Calculated properties

We ran HSE06 on Mn on Al's site in rhombohedral LaAlO3 (space group R-3c) (in its lowest form at each charge) (remark: rough, as the host's stress is far from linear; the supercell may bias an open shell's anisotropy; not checked against measurements) and found that its change in formation energy at a hydrostatic volume change of -1.5% (charge 0) is 118 meV, its change in formation energy at a hydrostatic volume change of +1.5% (charge 0) is -114 meV, its change in formation energy at +2% biaxial strain in the (001) plane (charge 0) is -265 meV, its change in formation energy at -1% strain under uniaxial stress along [100] in the most favourable orientation (charge 0) is -12 meV and its change in formation energy at +1% strain under uniaxial stress along [100] in the most favourable orientation (charge 0) is -54 meV.

We ran HSE06 on Fe on Ga's site next to Hf on Ga's site in beta-Ga2O3 (space group C2/m) (in its lowest form at each charge) (remark: the supercell may bias an open shell's anisotropy; not checked against measurements) and found that its change in formation energy at a hydrostatic volume change of -1.5% (charge +1, Fermi level at the valence band top) is 166 meV, its change in formation energy at a hydrostatic volume change of +1.5% (charge +1, Fermi level at the valence band top) is -162 meV, its change in formation energy at -2% biaxial strain in the (001) plane (charge +1, Fermi level at the valence band top) is 299 meV, its change in formation energy at +2% biaxial strain in the (001) plane (charge +1, Fermi level at the valence band top) is -206 meV, its change in formation energy at -1% strain under uniaxial stress along [100] (charge +1, Fermi level at the valence band top) is 31 meV and its change in formation energy at +1% strain under uniaxial stress along [100] (charge +1, Fermi level at the valence band top) is -28 meV.

When Na on Ca's site next to interstitial H in CaF2 (space group Fm-3m) (in its lowest form at each charge) is calculated with HSE06 (remark: the supercell may bias an open shell's anisotropy; not checked against measurements), the change in formation energy at a hydrostatic volume change of -1.5% (charge +1, Fermi level at the valence band top) is 59 meV, the change in formation energy at a hydrostatic volume change of +1.5% (charge +1, Fermi level at the valence band top) is -65 meV, the change in formation energy at -2% biaxial strain in the (001) plane in the most favourable orientation (charge +1, Fermi level at the valence band top) is 72 meV, the change in formation energy at +2% biaxial strain in the (001) plane in the most favourable orientation (charge +1, Fermi level at the valence band top) is -188 meV, the change in formation energy at -1% strain under uniaxial stress along [110] in the most favourable orientation (charge +1, Fermi level at the valence band top) is 6 meV and the change in formation energy at +1% strain under uniaxial stress along [110] in the most favourable orientation (charge +1, Fermi level at the valence band top) is -50 meV.

We ran HSE06 on O on As's site next to a vacancy of Al in zinc-blende AlAs (space group F-43m) (in its lowest form at each charge) (remark: not checked against measurements) and found that its change in formation energy at a hydrostatic volume change of -1.5% (charge -2, Fermi level at the valence band top) is -255 meV, its change in formation energy at a hydrostatic volume change of +1.5% (charge -2, Fermi level at the valence band top) is 232 meV, its change in formation energy at -2% biaxial strain in the (001) plane in the most favourable orientation (charge -2, Fermi level at the valence band top) is -546 meV, its change in formation energy at +2% biaxial strain in the (001) plane in the most favourable orientation (charge -2, Fermi level at the valence band top) is 37 meV, its change in formation energy at -1% strain under uniaxial stress along [110] in the most favourable orientation (charge -2, Fermi level at the valence band top) is -242 meV and its change in formation energy at +1% strain under uniaxial stress along [110] in the most favourable orientation (charge -2, Fermi level at the valence band top) is -16 meV.

When S on As's site next to a vacancy of Ga in CuAu-I ordered InGaAs2 (space group P-4m2) (an ordered alloy, in its lowest form at each charge) is calculated with HSE06 (remark: not checked against measurements), the change in formation energy at a hydrostatic volume change of -1.5% (charge -2, Fermi level at the valence band top) is -105 meV, the change in formation energy at a hydrostatic volume change of +1.5% (charge -2, Fermi level at the valence band top) is 86 meV, the change in formation energy at -2% biaxial strain in the (001) plane (charge -2, Fermi level at the valence band top) is -256 meV, the change in formation energy at +2% biaxial strain in the (001) plane (charge -2, Fermi level at the valence band top) is 71 meV, the change in formation energy at -1% strain under uniaxial stress along [100] of the tetragonal cell in the most favourable orientation (charge -2, Fermi level at the valence band top) is -146 meV and the change in formation energy at +1% strain under uniaxial stress along [100] of the tetragonal cell in the most favourable orientation (charge -2, Fermi level at the valence band top) is -43 meV.

We ran HSE06 on N on O's site next to Zr on Al's site in α-Al2O3 (space group R-3c) (in its lowest form at each charge) (remark: not checked against measurements) and found that its change in formation energy at a hydrostatic volume change of -1.5% (charge 0) is 298 meV, its change in formation energy at a hydrostatic volume change of +1.5% (charge 0) is -289 meV, its change in formation energy at -2% biaxial strain in the (001) plane (charge 0) is 709 meV, its change in formation energy at +2% biaxial strain in the (001) plane (charge 0) is -658 meV, its change in formation energy at -1% strain under uniaxial stress along [100] in the most favourable orientation (charge 0) is 114 meV and its change in formation energy at +1% strain under uniaxial stress along [100] in the most favourable orientation (charge 0) is -124 meV.

When Cr at the Ga position in Ga1 P1 (in its lowest form at each charge) is calculated with HSE06 (remark: not checked against measurements), the change in formation energy at a hydrostatic volume change of -1.5% (charge -1, Fermi level at the valence band top) is 24 meV, the change in formation energy at a hydrostatic volume change of +1.5% (charge -1, Fermi level at the valence band top) is -25 meV, the change in formation energy at -2% biaxial strain in the (001) plane in the most favourable orientation (charge -1, Fermi level at the valence band top) is -122 meV, the change in formation energy at +2% biaxial strain in the (001) plane in the most favourable orientation (charge -1, Fermi level at the valence band top) is -304 meV, the change in formation energy at -1% strain under uniaxial stress along [110] in the most favourable orientation (charge -1, Fermi level at the valence band top) is -74 meV and the change in formation energy at +1% strain under uniaxial stress along [110] in the most favourable orientation (charge -1, Fermi level at the valence band top) is -75 meV.

We ran HSE06 on the complex formed by Ge at the Al position and Zr at the Al position in Al1 N1 (in its lowest form at each charge) (remark: the pair may not be bound; not checked against measurements) and found that its change in formation energy at a hydrostatic volume change of -1.5% (charge +2, Fermi level at the valence band top) is 190 meV, its change in formation energy at a hydrostatic volume change of +1.5% (charge +2, Fermi level at the valence band top) is -181 meV, its change in formation energy at -2% biaxial strain in the (001) plane (charge +2, Fermi level at the valence band top) is 127 meV, its change in formation energy at +2% biaxial strain in the (001) plane (charge +2, Fermi level at the valence band top) is -115 meV, its change in formation energy at -1% strain under uniaxial stress along [100] in the most favourable orientation (charge +2, Fermi level at the valence band top) is 6 meV and its change in formation energy at +1% strain under uniaxial stress along [100] in the most favourable orientation (charge +2, Fermi level at the valence band top) is -29 meV.

We ran HSE06 on the complex formed by P at the Si position and a missing O atom in zircon-type ZrSiO4 (in its lowest form at each charge) (remark: not checked against measurements) and found that its change in formation energy at a hydrostatic volume change of -1.5% (charge +1, Fermi level at the valence band top) is -86 meV, its change in formation energy at a hydrostatic volume change of +1.5% (charge +1, Fermi level at the valence band top) is 73 meV, its change in formation energy at -2% biaxial strain in the (001) plane (charge +1, Fermi level at the valence band top) is -105 meV, its change in formation energy at +2% biaxial strain in the (001) plane (charge +1, Fermi level at the valence band top) is 12 meV, its change in formation energy at -1% strain under uniaxial stress along [100] in the most favourable orientation (charge +1, Fermi level at the valence band top) is -26 meV and its change in formation energy at +1% strain under uniaxial stress along [100] in the most favourable orientation (charge +1, Fermi level at the valence band top) is -7 meV.

We ran HSE06 on Ag at the Zn position in Se1 Zn1 (in its lowest form at each charge) (remark: not checked against measurements) and found that its change in formation energy at a hydrostatic volume change of -1.5% (charge -1, Fermi level at the valence band top) is 43 meV, its change in formation energy at a hydrostatic volume change of +1.5% (charge -1, Fermi level at the valence band top) is -43 meV, its change in formation energy at -2% biaxial strain in the (001) plane in the most favourable orientation (charge -1, Fermi level at the valence band top) is -18 meV, its change in formation energy at +2% biaxial strain in the (001) plane in the most favourable orientation (charge -1, Fermi level at the valence band top) is -151 meV, its change in formation energy at -1% strain under uniaxial stress along [110] in the most favourable orientation (charge -1, Fermi level at the valence band top) is -34 meV and its change in formation energy at +1% strain under uniaxial stress along [110] in the most favourable orientation (charge -1, Fermi level at the valence band top) is -38 meV.

We ran HSE06 on Tc on Ga's site in zinc-blende GaAs (space group F-43m) (in its lowest form at each charge) and found that its change in formation energy at a hydrostatic volume change of -1.5% (charge 0) is -14 meV, its change in formation energy at a hydrostatic volume change of +1.5% (charge 0) is 16 meV, its change in formation energy at -2% biaxial strain in the (001) plane (charge 0) is -26 meV, its change in formation energy at +2% biaxial strain in the (001) plane (charge 0) is 22 meV, its change in formation energy at -1% strain under uniaxial stress along [110] (charge 0) is -6 meV and its change in formation energy at +1% strain under uniaxial stress along [110] (charge 0) is 5 meV.

When the complex formed by Mn at the Ga position and interstitial Li in Ga1 N1 (in its lowest form at each charge) is calculated with HSE06 (remark: not checked against measurements), the change in formation energy at a hydrostatic volume change of -1.5% (charge +1, Fermi level at the valence band top) is 112 meV, the change in formation energy at a hydrostatic volume change of +1.5% (charge +1, Fermi level at the valence band top) is -111 meV, the change in formation energy at -2% biaxial strain in the (001) plane (charge +1, Fermi level at the valence band top) is 272 meV, the change in formation energy at +2% biaxial strain in the (001) plane (charge +1, Fermi level at the valence band top) is -210 meV, the change in formation energy at -1% strain under uniaxial stress along [100] in the most favourable orientation (charge +1, Fermi level at the valence band top) is 50 meV and the change in formation energy at +1% strain under uniaxial stress along [100] in the most favourable orientation (charge +1, Fermi level at the valence band top) is -55 meV.

We ran HSE06 on the complex formed by substitutional Ga and substitutional Pt in Si (in its lowest form at each charge) and found that its change in formation energy at a hydrostatic volume change of -1.5% (charge 0) is 22 meV, its change in formation energy at a hydrostatic volume change of +1.5% (charge 0) is -22 meV, its change in formation energy at -2% biaxial strain in the (001) plane in the most favourable orientation (charge 0) is -85 meV, its change in formation energy at +2% biaxial strain in the (001) plane in the most favourable orientation (charge 0) is -133 meV, its change in formation energy at -1% strain under uniaxial stress along [110] in the most favourable orientation (charge 0) is -27 meV and its change in formation energy at +1% strain under uniaxial stress along [110] in the most favourable orientation (charge 0) is -79 meV.

We ran HSE06 on Te at the O position in O1 Zn1 (in its lowest form at each charge) (remark: not checked against measurements) and found that its change in formation energy at a hydrostatic volume change of -1.5% (charge 0) is 298 meV, its change in formation energy at a hydrostatic volume change of +1.5% (charge 0) is -290 meV, its change in formation energy at -2% biaxial strain in the (001) plane (charge 0) is 397 meV, its change in formation energy at +2% biaxial strain in the (001) plane (charge 0) is -422 meV, its change in formation energy at -1% strain under uniaxial stress along [100] (charge 0) is 56 meV and its change in formation energy at +1% strain under uniaxial stress along [100] (charge 0) is -59 meV.

We ran HSE06 on the complex formed by S at the C position and a missing Si atom in 4H-SiC (in its lowest form at each charge) (remark: not checked against measurements) and found that its change in formation energy at a hydrostatic volume change of -1.5% (charge -1, Fermi level at the valence band top) is 165 meV, its change in formation energy at a hydrostatic volume change of +1.5% (charge -1, Fermi level at the valence band top) is -176 meV, its change in formation energy at -2% biaxial strain in the (001) plane (charge -1, Fermi level at the valence band top) is 187 meV, its change in formation energy at +2% biaxial strain in the (001) plane (charge -1, Fermi level at the valence band top) is -495 meV, its change in formation energy at -1% strain under uniaxial stress along [100] in the most favourable orientation (charge -1, Fermi level at the valence band top) is -31 meV and its change in formation energy at +1% strain under uniaxial stress along [100] in the most favourable orientation (charge -1, Fermi level at the valence band top) is -130 meV.

We ran HSE06 on the complex formed by Si at the Y position and a missing Y atom in cubic Y2O3 (in its lowest form at each charge) (remark: not checked against measurements) and found that its change in formation energy at a hydrostatic volume change of -1.5% (charge -2, Fermi level at the valence band top) is -53 meV, its change in formation energy at a hydrostatic volume change of +1.5% (charge -2, Fermi level at the valence band top) is 27 meV, its change in formation energy at -2% biaxial strain in the (001) plane in the most favourable orientation (charge -2, Fermi level at the valence band top) is -344 meV, its change in formation energy at +2% biaxial strain in the (001) plane in the most favourable orientation (charge -2, Fermi level at the valence band top) is -341 meV, its change in formation energy at -1% strain under uniaxial stress along [110] in the most favourable orientation (charge -2, Fermi level at the valence band top) is -71 meV and its change in formation energy at +1% strain under uniaxial stress along [110] in the most favourable orientation (charge -2, Fermi level at the valence band top) is -61 meV.

When the complex formed by As on the B site and a missing B atom in zincblende BAs (in its lowest form at each charge) is calculated with HSE06 (remark: not checked against measurements), the change in formation energy at a hydrostatic volume change of -1.5% (charge -1, Fermi level at the valence band top) is 165 meV, the change in formation energy at a hydrostatic volume change of +1.5% (charge -1, Fermi level at the valence band top) is -170 meV, the change in formation energy at -2% biaxial strain in the (001) plane in the most favourable orientation (charge -1, Fermi level at the valence band top) is 175 meV, the change in formation energy at +2% biaxial strain in the (001) plane in the most favourable orientation (charge -1, Fermi level at the valence band top) is -594 meV, the change in formation energy at -1% strain under uniaxial stress along [110] in the most favourable orientation (charge -1, Fermi level at the valence band top) is -16 meV and the change in formation energy at +1% strain under uniaxial stress along [110] in the most favourable orientation (charge -1, Fermi level at the valence band top) is -172 meV.

We ran HSE06 on In on Hf's site next to N on O's site in monoclinic HfO2 (space group P21/c) (in its lowest form at each charge) (remark: not checked against measurements) and found that its change in formation energy at a hydrostatic volume change of -1.5% (charge +4, Fermi level at the valence band top) is 250 meV, its change in formation energy at a hydrostatic volume change of +1.5% (charge +4, Fermi level at the valence band top) is -295 meV, its change in formation energy at -2% biaxial strain in the (001) plane (charge +4, Fermi level at the valence band top) is -21 meV, its change in formation energy at +2% biaxial strain in the (001) plane (charge +4, Fermi level at the valence band top) is -345 meV, its change in formation energy at -1% strain under uniaxial stress along [100] (charge +4, Fermi level at the valence band top) is 10 meV and its change in formation energy at +1% strain under uniaxial stress along [100] (charge +4, Fermi level at the valence band top) is -23 meV.

When La on Hf's site next to interstitial H in HfSiO4 (space group I41/amd) (in its lowest form at each charge) is calculated with HSE06 (remark: not checked against measurements), the change in formation energy at a hydrostatic volume change of -1.5% (charge 0) is 422 meV, the change in formation energy at a hydrostatic volume change of +1.5% (charge 0) is -414 meV, the change in formation energy at -2% biaxial strain in the (001) plane (charge 0) is 852 meV, the change in formation energy at +2% biaxial strain in the (001) plane (charge 0) is -771 meV, the change in formation energy at -1% strain under uniaxial stress along [100] in the most favourable orientation (charge 0) is 162 meV and the change in formation energy at +1% strain under uniaxial stress along [100] in the most favourable orientation (charge 0) is -228 meV.

We ran HSE06 on C on O's site next to interstitial Cu in alpha-quartz SiO2 (space group P3221) (in its lowest form at each charge) (remark: not checked against measurements) and found that its change in formation energy at a hydrostatic volume change of -1.5% (charge -1, Fermi level at the valence band top) is 80 meV, its change in formation energy at a hydrostatic volume change of +1.5% (charge -1, Fermi level at the valence band top) is -78 meV, its change in formation energy at -2% biaxial strain in the (001) plane (charge -1, Fermi level at the valence band top) is 179 meV, its change in formation energy at -1% strain under uniaxial stress along [100] in the most favourable orientation (charge -1, Fermi level at the valence band top) is 33 meV and its change in formation energy at +1% strain under uniaxial stress along [100] in the most favourable orientation (charge -1, Fermi level at the valence band top) is -57 meV.